First-principles data

rev-vdW-DF2 gives S_Si in ScSi(010) (Sc-terminated, site depth 2.1 Å) (c shortest, b longest axis (c < a < b)) (remark: run without spin, though it may be magnetic) a perpendicular height of sulfur measured from the outermost atoms of the clean surface of -2.43 angstrom, an off-center displacement of S of 0.36 angstrom, a shortest d(S–Sc) of 2.48 angstrom, a shortest d(S–Si) of 2.99 angstrom, a partial charge on S from Bader analysis of -1.45 e and a maximum host-atom displacement of 0.27 angstrom.